We ran transition-state theory on HSE06-D3(BJ)//r2SCAN+rVV10 on the reaction O-H* + Mn(iPr-amd)2 → O-Mn(iPr-amd)* + HiPr-amd (Mn(iPr-amd)2 = bis(N,N'-diisopropylacetamidinato)manganese) at a full inhibitor layer of (dimethylamino)trimethylsilane (bound by SiMe3(NMe2) + H* → SiC3H9* + C2H7N; 0.7 per nm²) on methylated amorphous SiO2 (a model of SiOCH), with 2.8 Si-CH3 and 1.4 OH per nm² (1.45 nm² cell, gas at 10 Pa) (remark: not checked against measurements; one patch of a glass that a learned potential made; the slab may have a lower form; with estimated vibrations) and found that its Arrhenius desorption energy E_des of the gaseous product, T = 250 °C is 1.72 eV and its log10 of the rate coefficient for desorption of the gaseous product in s⁻¹ at 250 °C is 3.2.
We ran transition-state theory on r2SCAN+rVV10 on the reaction O-H* + Hf(OiPr)4 → O-Hf(OiPr)3* + iPrOH (Hf(OiPr)4 = tetraisopropoxohafnium) at a full inhibitor layer of (dimethylamino)trimethylsilane (bound by SiMe3(NMe2) + H* → SiC3H9* + C2H7N; 2.5 per nm²) on non-crystalline HfO2 with 6.7 surface OH groups per square nanometer (1.19 nm² periodic slab, gas held at 10 Pa) (remark: not checked against measurements; a surface atom is drawn up, over an unknown barrier; one patch of a glass that a learned potential made; with estimated vibrations) and found that its Arrhenius desorption energy E_des of the gaseous product, T = 250 °C is 0.63 eV, its log10 of the frequency factor for desorption of the gaseous product in s⁻¹ at 250 °C is 17.4 and its log10 of the rate coefficient for desorption of the gaseous product in s⁻¹ at 250 °C is 11.3.
We ran transition-state theory on optB88-vdW//r2SCAN+rVV10 on the reaction C3H8ClSi* + H2O → SiMe3Cl + OH* at a full inhibitor layer of chlorotrimethylsilane (bound by SiMe3Cl → SiC3H8Cl* + ½ H2; 2.5 per nm²) on bare Ru(0001) (1.57 nm² cell, gas at 10 Pa) (remark: r2SCAN+rVV10 missed its lab check on layers' densities and losses; other bonds change too; some of the layer's molecules broke further as it was packed) and found that its Arrhenius desorption energy E_des of the gaseous product, T = 250 °C is 0.76 eV and its log10 of the rate coefficient for desorption of the gaseous product in s⁻¹ at 250 °C is 8.8.
We ran transition-state theory on ωB97M-V//r2SCAN+rVV10 on the reaction N-H* + Y(MeCp)3 → N-Y(MeCp)2* + MeCpH (Y(MeCp)3 = tris(methylcyclopentadienyl)yttrium) on a-Si3N4 with 4.3 NH2/nm² and 4.3 NH/nm² (1.16 nm² periodic slab, gas held at 10 Pa) (remark: not checked against measurements; its edge-sharing tetrahedra may be unusually reactive; one patch of a glass that a learned potential made; the reference surface relaxed to a lower form; the slab has a lower form) and found that its Arrhenius desorption energy E_des of the gaseous product, T = 250 °C is 0.79 eV and its log10 of the rate coefficient for desorption of the gaseous product in s⁻¹ at 250 °C is 9.6.
We ran transition-state theory on r2SCAN+rVV10 on the reaction [C7H6O]* + Ru(tmm)(CO)3 → [C7H6O]Ru(tmm)(CO)2* + CO (Ru(tmm)(CO)3 = tricarbonyl(trimethylenemethane)ruthenium) at a full inhibitor layer of benzaldehyde (bound by benzaldehyde → benzaldehyde*; 2.2 per nm²), less one molecule per cell, on bare TiN(100) (1.78 nm² cell, gas at 10 Pa) (remark: not checked against measurements; the separated products may be too high; with estimated vibrations) and found that its Arrhenius desorption energy E_des of the gaseous product, T = 250 °C is 0.37 eV, its log10 of the frequency factor for desorption of the gaseous product in s⁻¹ at 250 °C is 15.8 and its log10 of the rate coefficient for desorption of the gaseous product in s⁻¹ at 250 °C is 12.2.
We ran transition-state theory on optB88-vdW//r2SCAN+rVV10 on the reaction [C4H9O3P]H* + HfCl4 → [C4H9O3P]HfCl3* + HCl at a full inhibitor layer of butylphosphonic acid (bound by BuPO3H2 → PC4H10O3* + H*; 2.8 per nm²) on wurtzite CoO(0001) with 5.7 bridging OH per nm² (a model of cobalt's native oxide) (1.40 nm² cell, gas at 10 Pa) (remark: not checked against measurements; a chelated product may be lower; the rate leaves out the wait in a deeper state, so may be far too fast; this method nearly closes the oxide's gap; with estimated vibrations) and found that its Arrhenius desorption energy E_des of the gaseous product, T = 250 °C is 0.46 eV and its log10 of the rate coefficient for desorption of the gaseous product in s⁻¹ at 250 °C is 11.5.
We ran transition-state theory on rev-vdW-DF2//r2SCAN+rVV10 on the reaction C3H8N* + H2 → NMe3 + H* at a full inhibitor layer of trimethylamine (bound by NMe3 → C3H8N* + ½ H2; 3.3 per nm²) on Mo(110) (clean surface) (1.54 nm² periodic slab, gas held at 10 Pa) (remark: r2SCAN+rVV10 missed its lab check on layers' densities and losses) and found that its Arrhenius desorption energy E_des of the gaseous product, T = 250 °C is 0.59 eV and its log10 of the rate coefficient for desorption of the gaseous product in s⁻¹ at 250 °C is 11.4.
When the reaction C4H7O2* + H2O → nPrCOOH + OH* at a full inhibitor layer of butanoic acid (bound by nPrCOOH → C4H7O2* + ½ H2; 6.1 per nm²) on Cu(111) (clean surface) (1.48 nm² periodic slab, gas held at 10 Pa) is calculated with transition-state theory on optB88-vdW//r2SCAN+rVV10 (remark: r2SCAN+rVV10 missed its lab check on layers' densities and losses; may be too slow, as its settled product isn't used), the Arrhenius desorption energy E_des of the gaseous product, T = 250 °C is 0.94 eV and the log10 of the rate coefficient for desorption of the gaseous product in s⁻¹ at 250 °C is 8.6.
When the reaction C8H10N* + H2O → PhNMe2 + OH* at a full inhibitor layer of N,N-dimethylaniline (bound by PhNMe2 → C8H10N* + ½ H2; 2.0 per nm²) on bare W(110) (1.48 nm² cell, gas at 10 Pa) is calculated with transition-state theory on optB88-vdW//r2SCAN+rVV10 (remark: r2SCAN+rVV10 missed its lab check on layers' densities and losses), the Arrhenius desorption energy E_des of the gaseous product, T = 250 °C is 1.34 eV and the log10 of the rate coefficient for desorption of the gaseous product in s⁻¹ at 250 °C is 7.9.
We ran transition-state theory on r2SCAN+rVV10 on the reaction Si-H* + MoOCl4 → Si-MoOCl3* + HCl on (110)-oriented silicon terminated with one hydrogen per topmost surface atom (1.25 nm² periodic slab, gas held at 10 Pa) (remark: not checked against measurements) and found that its Arrhenius desorption energy E_des of the gaseous product, T = 250 °C is 0.15 eV, its log10 of the frequency factor for desorption of the gaseous product in s⁻¹ at 250 °C is 14.1 and its log10 of the rate coefficient for desorption of the gaseous product in s⁻¹ at 250 °C is 12.7.
When the reaction O-H* + Ti(NMe2)4 → O-Ti(NMe2)3* + HNMe2 (Ti(NMe2)4 = tetrakis(dimethylamido)titanium) on OH-terminated disordered RuO2 layer on Ru(0001) at 3.8 OH/nm², modelling native ruthenium oxide (1.57 nm² periodic slab, gas held at 10 Pa) is calculated with transition-state theory on optB88-vdW//r2SCAN+rVV10 (remark: not checked against measurements; its electronic state is in doubt; one patch of a glass that a learned potential made), the Arrhenius desorption energy E_des of the gaseous product, T = 250 °C is 0.88 eV and the log10 of the rate coefficient for desorption of the gaseous product in s⁻¹ at 250 °C is 10.6.